Computed values

| Compound | Symmetry | Case | Method | Remark | Result |
|---|---|---|---|---|---|
| ordered Ba1.5Sr0.5PdAg3Ga4 | Fmm2 | - | r²SCAN | - | formation enthalpy -0.40 eV per atom |
| Sn2AgSb(11-20) slab | R-3m | 8.4 Å film | DFT-LDA | - | workfunction 4.56 eV |
| Au2AgSn | P4/mmm | Pd substituting for Ag, 1 in 8 | HSE | - | substitution energy E_sub -0.70 eV |
| NiIrScY(1 1 0) slab | F-43m | 11.6 Å film | HSE | doubtful: it includes the strain energy of another functional's geometry | specific surface energy 1.34 J/m^2 |
| Ni2YLaGe4(1 1 0) slab | Amm2 | 5.9 Å film | r²SCAN | - | workfunction 3.89 eV |
| Zr2O | P-3m1 | - | SevenNet-l3i5 (machine-learned potential) | doubtful: it relaxed to a cell whose proportions differ from the given one's by over 8% | volume 15.8 A^3/atom |
| tetragonal YOCl | P4/nmm | F substituting for O, 1 in 8 | r²SCAN | - | substitution energy E_sub 2.21 eV |
| LaSeO3F | P-1 | - | r²SCAN | - | hole eff. mass (directional harmonic avg.) 2.219 m_e |
| BiRh2PS2 | P21 | - | SCAN+rVV10 | - | hole eff. mass (directional harmonic avg.) 0.466 m_e; median photon energy hν for optical transitions 2.939 eV |
| W3NbSe5Te3 | P3m1 | neutral native W interstitial (W_i), 36-atom cell | rVV10 | - | DOS near E_F (about ±0.4 eV) 0.193 states/eV per atom |
| Heusler Co2FeGe | Fm-3m | substitutional Al on the Fe site (AlFe), 1 in 8 | r²SCAN | - | lattice parameter a 5.699 Å; ⟨d⟩ from the doped site to its 8 NNs 2.486 Å; change in average atomic volume -0.201 % |
| Sc3Y5As4P4 | C2/m | - | GGA-PBEsol | - | formation enthalpy -1.55 eV per atom |
| Au2Yb(1 1 0) slab | I4/mmm | 5.2 Å film | HSE | doubtful | DOS near E_F (about ±0.2 eV) 0.259 states/eV per atom |
| AuAsTe | P21/c | - | TM | - | formation enthalpy 0.07 eV per atom |
| VBaS2O8 | R-3 | neutral O vacancy defect (Va_O) (3-fold site), 36-atom cell, from the pure elements | GGA-PBEsol | - | ΔE_f 2.88 eV |
| GaZn2Ru4Ge | P4/mmm | neutral Zn vacancy defect (VZn) (site 1 of 2), 32-atom cell | r2SCAN+SOC | - | DOS near E_F (about ±0.4 eV) 1.047 states/eV per atom |
| platinum ditelluride | P63mc | two-dimensional crystal, 1 layer | r2SCAN+D3(BJ) | - | electron affinity 4.08 eV |
| NiPd2CoFe2Mn2 | Fmmm | - | GGA-PBEsol | - | DOS near E_F (about ±0.4 eV) 1.159 states/eV per atom; spin polarization around the Fermi energy -28.43 %; isotropic shear modulus μ (Hill approximation) 60.02 GPa; Hill-averaged Young's modulus 159.3 GPa; highest spin moment of any atom 3.293 μ_B; ν_VRH 0.327 |
| barium metasilicate | R-3m | - | DFT-LDA | - | volume 11.4 A^3/atom |
| WNb2Si2 | P4/mbm | - | vdW-DF3-opt1 | - | DOS near E_F (about ±0.4 eV) 0.593 states/eV per atom |
| Zn2Cu5Au | Pbam | substitutional Pt on the Au site (PtAu), 1 in 4 | r2SCAN+rVV10 | - | substitution energy E_sub -0.78 eV |
| MgTi4N5 | Immm | neutral N interstitial, 50-atom cell, from the pure elements | HSE | doubtful: it includes the strain energy of another functional's geometry | ΔE_f 4.06 eV |
| Ga4CaO7 | C2/c | substitutional Rh on the Ga site (RhGa) (site 2 of 2), 1 in 8 | MS-PBEl | - | computed occupied-unoccupied gap 1.054 eV |
| Ni7IrGeSi7 | Pm | substitutional Zn on the Ni site (ZnNi) (site 7 of 7), 1 in 14 | DFT-LDA | - | DOS near E_F (about ±0.4 eV) 0.309 states/eV per atom |
| In3Te | Pnma | (001) surface, 12.9 Å film | BEEF-vdW | - | computed E_gap 0.00 eV |
| InCuSrSe3 | P21/m | - | r²SCAN | - | formation enthalpy -1.11 eV per atom |
| GaB2P3 | P3m1 | neutral P vacancy defect (VP) (site 5 of 6), 48-atom cell, from the pure elements | GGA-PBEsol | - | ΔE_f 2.88 eV |
| orthorhombic magnesium tin nitride | - | substitutional Nb on the Sn site (NbSn), 1 in 8 | MS2 | doubtful: it includes the strain energy of another functional's geometry | substitution energy E_sub -1.23 eV |
| WCr2MnO8(0 1 0) slab | Cmmm | 9.6 Å film | r²SCAN | not the ground state | workfunction 5.86 eV |
| AlNi3Y2Si4 | P-4m2 | neutral native Al interstitial (Al_i), 30-atom cell | GGA-PBEsol | - | DOS near E_F (about ±0.4 eV) 0.296 states/eV per atom |
| AlB2N2P | I-4m2 | (100) surface, 7.4 Å film | HSE | - | computed E_g (direct) 1.720 eV |
| SnTl2HgI4 | C2/m | - | HSE | - | computed E_g (direct) 2.473 eV |